At the PBEsol+SOC level, CaCoSn (P4/nmm) shows a density of states within about 0.2 eV of the Fermi level of 0.758 states/eV per atom, a largest spin moment on one atom of 0.563 μB and a largest orbital moment on one atom, in size of 0.039 μB.
At the PBEsol+SOC level, the W-Pt compound W₂Pt₃ (I4/mmm) shows a calculated band gap of 0.00 eV.
At the TASK level, InMnGaH6 (P312) shows a net moment of 0.16 μB per atom.
According to AM05, the Fe-Ga compound Fe₅Ga (P4/mmm) has a net moment of 1.96 μB per atom.
According to PBEsol, AsMnOSc (P4/nmm) (90-degree spiral spin configuration) has a lattice constant a of 3.684 Å, a lattice constant c of 8.173 Å, a density of 5.713 g/cm³ and a mean distance to the nearest neighbour of 2.230 Å.
According to HSE06, TaWN2 (Imm2) has a calculated band gap of 0.00 eV.
At the LDA level, ordered GaSe₀.₅S₀.₅ (R3m) (remark: doubtful) shows a mean electron mass of 0.34 electron masses.
At the LDA level, TiCoP (F-43m) shows a hole mass (harmonic mean over directions) of 1.368 m_e, a shear modulus (Hill average) of 116.5 GPa, a Young's modulus (Hill average) of 296.1 GPa, an elastic constant C11 of 355.9 GPa and an elastic constant C12 of 144.2 GPa.
At the PET-OMat-S (machine-learned potential) level, Pb₂Se₃ (lead selenide) (C2/c) (remark: doubtful: it relaxed to a cell whose proportions differ from the given one's by over 8%) shows an energy of formation of -0.37 eV per atom.
According to HSE06, CaFeGeO₆Sr (F4̄3m) (constrained to the SrCaFeSnO₆ lattice) has a net moment of 0.42 μB per atom.
At the PBEsol level, F₆Rb₂Si (Fm3̄m) (remark: doubtful) shows a hole mass (harmonic mean over directions) of 8.389 m_e.
At the HSE06 level, Ca₂MnS₃ (calcium manganese sulfide) (P3̄m1) (remark: not the ground state) shows a mean electron mass of 0.41 electron masses.
According to HSE06, WTi2Se6 (P-31m) has a calculated band gap of 0.00 eV.
According to PBEsol, V₂O (vanadium oxide) (P3̄m1) has a volume of 10.2 Å³ per atom.
At the SevenNet-0 (machine-learned potential) level, Cu₂HgS₂Se₂Sn (Fmm2) (-1.6% (001) biaxial strain) shows an energy relative to the unstrained cell of 2.059 meV/atom and a mean in-plane stress, positive in tension of -0.886 GPa.
According to r2SCAN, Au₂Sb₂Sn (P3m1) has an energy of formation of 0.05 eV per atom.